Simulation summary

Q: What does DFT-r2SCAN give for trigonal La2Pd3PtAl2 (#156)?
A: The formation enthalpy is -0.99 eV atom⁻¹.

Task: estimate the DFT-r2SCAN result for orthorhombic HfVB3 (#63).
Answer: worst-axis resistivity scaling figure of merit ρ_0 × λ 27.6 ×10⁻¹⁶ Ω m²

Task: estimate the DFT-r2SCAN result for the 151Eu Mössbauer spectrum of EuO (Fm-3m).
Answer: chemical isomer shift of europium with respect to EuF3 -9.5 mm/s and eQV_zz(Eu) 0.00 mm/s

Q: What does DFT-r2SCAN give for defect chalcopyrite cobalt thiogallate?
A: The single-crystal elastic constant C16 is 0.1 GPa.

Q: What does DFT-r2SCAN give for Ca2AuGe2Si (Fmmm)?
A: The average Bader charge of Ca is 1.43 e, the average Bader charge of Au is -1.27 e, the average Bader charge of Ge is -0.71 e and the average Bader charge of Si is -0.17 e.

Task: estimate the r2SCAN+U result for monoclinic Na3Cu2SbO6 (#12).
Answer: formation enthalpy -1.54 eV atom⁻¹

Task: estimate the DFT-r2SCAN result for orthorhombic Na5OsO4N (#63).
Answer: formation enthalpy -1.30 eV atom⁻¹

Task: estimate the DFT-HSE06 result for triclinic C18H54B2P2Si4 (#2).
Answer: computed bandgap energy 6.69 eV

Q: What does r2SCAN shifted to the HSE06 gap give for RaGdF5 (C2/c)?
A: The principal refractive index at 589 nm (33° from a) is 1.55, the refractive index at 589 nm at 36° to the c axis is 1.56 and the refractive index at 589 nm for light polarized along b is 1.56.

Q: What does DFT-r2SCAN give for orthorhombic Sr2Rh2Al (#71)?
A: The average imaginary part of the interband relative permittivity (800–2500 nm) is 17.

Q: What does r2SCAN+rVV10 give for tetragonal Fr2AuCl4 (#123)?
A: The computed bandgap energy is 0.85 eV.

Q: What does r2SCAN+U give for double perovskite Ca2FeTaO6?
A: The single-crystal elastic constant C44 is 111 GPa, the single-crystal elastic constant C55 is 95.2 GPa, the single-crystal elastic constant C66 is 89.1 GPa, the single-crystal elastic constant C15 is 3.6 GPa, the single-crystal elastic constant C25 is 0.5 GPa and the single-crystal elastic constant C35 is 0.9 GPa.